DFT results

compound; symmetry; case; functional; electron affinity χ [eV]
Ca2PbBr6 (calcium lead bromide); P-31m, #162; (10-11)-oriented surface, thickness t = 9.0 Å; HSE12; 2.92